Computed values

We ran HSE06-D3(BJ)//r2SCAN+rVV10 with a CCSD(T) cluster correction on the reaction O-MoCl4* + SiH4 → O-MoHCl3* + SiH3Cl (ligand swap with a co-reactant; following O-H* + MoCl5 → O-MoCl4* + HCl; the grafted Mo is bonded to one O of the surface) on α-cristobalite SiO2(101) terminated by 4.9 non-geminal single silanol groups per nm² (1.63 nm² slab cell) (remark: not checked against measurements) and found that its pre-reaction adsorption energy, negative when bound is -0.19 eV, its energy change on going from the separated reactants to the separated products is -0.07 eV, its pre-desorption reaction energy, from separated reactants to adsorbed products is -0.53 eV and its product desorption energy is 0.47 eV. When the reaction N-H* + Si2Cl6 → N-SiCl3* + SiHCl3 (first ligand exchange; SiCl3 = trichlorosilyl) on β-Si3N4(0001) with 6.0 NH2 and 6.0 NH per nm² (1.50 nm² cell) is calculated with HSE06-D3(BJ)//r2SCAN+rVV10 (remark: not checked against measurements; other bonds change too), the pre-reaction adsorption energy, negative when bound is -1.10 eV. When the etch step CF4(g) → CF3 (on 1 O and 1 Ti) + F (on 1 Ti) (CF4 breaking its C-F bond) on (110)-oriented rutile TiO2 with a bare surface (lateral cell area of 1.15 nm²) is calculated with rev-vdW-DF2//r2SCAN+rVV10 (remark: not checked against measurements; sensitive to the slab's thickness), the binding energy of the reactant on the surface before reaction (negative if bound) is -0.27 eV and the ΔE from the separated reactants to the product is -1.56 eV. When the reaction Ga(CH3)3(g) → Ga(CH3)2* + CH3* (dissociative adsorption; Ga(CH3)2 goes to the Ge atom and CH3 to the Si atom) at the two atoms of one dimer (bare Si and bare Ge) on otherwise H-covered Si(001)-2×1 (2.36 nm² cell) is calculated with rev-vdW-DF2//r2SCAN+rVV10 (remark: not checked against measurements), the pre-reaction adsorption energy, negative when bound is -0.62 eV and the ΔE_rxn from the separated reactants to the product is -2.49 eV. We ran r2SCAN+rVV10 on the etch step (*Si)3Si• + CH3F(g) → (*Si)3SiF + CH3(g) (the dangling bond taking F from CH3F) on Si(111) surface with each topmost Si atom bonded to one H atom (periodic slab with a lateral area of 1.15 nm²) (remark: not checked against measurements) and found that its initial-state adsorption energy Ead (negative for binding) is -0.15 eV, its ΣE(isolated products) − ΣE(isolated reactants) is -1.04 eV, its energy change on forming the adsorbed products from the separated reactants is -1.14 eV and its desorption energy of the gas-phase product is 0.10 eV. When the reaction SiH2Cl2(g) → SiHCl2* + H* (dissociative adsorption; SiHCl2 goes to the C atom and H to the Si atom) at an atom of a step's edge and the lower terrace's nearest (bare C and bare Si) on otherwise hydrogen-covered (0001) face of 4H-SiC with bilayer steps (2.62 nm² slab cell) is calculated with HSE06-D3(BJ)//r2SCAN+rVV10 (remark: not checked against measurements), the pre-reaction adsorption energy, negative when bound is -0.69 eV and the ΔE_rxn from the separated reactants to the product is -3.73 eV. When the reaction SiH4(g) → SiH3* + H* (dissociative adsorption) at two bonded surface atoms (bare Ge and bare Ge) on H-covered Ge(110) surface, apart from the reacting sites (1.36 nm² slab cell) is calculated with rev-vdW-DF2//r2SCAN+rVV10 (remark: not checked against measurements), the pre-reaction adsorption energy, negative when bound is -0.25 eV and the ΔE_rxn from the separated reactants to the product is -1.20 eV. When the reaction N2H4(g) → N2H3* + H* (dissociative adsorption; N2H3 goes to the Ga rest atom and H to the Ga adatom) at an adatom and the nearest rest atom (bare Ga and bare Ga) on clean GaN(0001)-2×2 with Ga adatoms (1.05 nm² cell) is calculated with RPBE//r2SCAN+rVV10 (remark: not checked against measurements), the pre-reaction adsorption energy, negative when bound is -0.91 eV and the ΔE_rxn from the separated reactants to the product is -0.41 eV.